amorphous Si3N4, one N2 molecule, at one cell's lowest site, centred 2.16 Å from the nearest atom of the undisturbed glass, closest contact N to N 2.33 Å; r2SCAN+rVV10 (remark: not checked against measurements; a learned potential made the glass; for the intact gas, which may also react with the glass); solution energy E_sol (gas-phase reference, negative = bound): 2.42 eV; zero-point energy correction to the solution energy: 0.08 eV
NiSi(201) slab [Pnma], outer planes as cut: Si/Si/Ni/Si at depths of 0.0/0.3/0.6/0.8 Å, axes: 5.2 × 3.4 × 5.6 Å; r2SCAN+rVV10//rev-vdW-DF2 (remark: not checked against measurements); work function Φ: 4.90 eV [lab value: NiSi (Pnma): work function 4.82 eV]
non-crystalline In–Ga–Zn oxide with [In]:[Ga]:[Zn] = 2:1:1, O atom (bonded to 4 In; 3.39 Å from the defect) at interstitial H (charge +1; as a hydroxyl; nearest metals In at 2.5 Å, Ga at 2.7 Å, In at 2.7 Å, In at 2.8 Å and In at 3.1 Å); LAK on r2SCAN geometries (remark: such values missed their lab check; a learned potential made the glass); oxygen-17 quadrupolar coupling C_Q: 2.84 MHz
an O vacancy near the interface of GeO2 on Ge(001), 0.6 Å into the amorphous GeO2 from interface 1, total charge 0, reaction: Ge-Ge + HF → Ge-F + H-Ge; HISS + transition-state theory with a kT/h prefactor (remark: one path at one site in one model; the bonds that change differ from those named; may include a change elsewhere in the stack; not checked against measurements); log10 kf (kf in s⁻¹, ZPE-corrected) at 125 °C: -1.5; log10 kf (kf in s⁻¹, ZPE-corrected) at 400 °C: 4.6